crystal	case	functional	remark	equilibrium charge state with EF = E_VBM of Si0.75Ge0.25 [e]	stable charge state for the Fermi level at the Si0.75Ge0.25 conduction band minimum [e]
vacancy on a Si site near the interface of pseudomorphic Si on Si0.75Ge0.25(001)	2.1 Å into the Si0.75Ge0.25 from interface 1, at a site bonded to 4 Si	r2SCAN	one site in one model; shallow levels aren't counted; a nearby site is lower; a lower state of another sort isn't counted	0.00	-2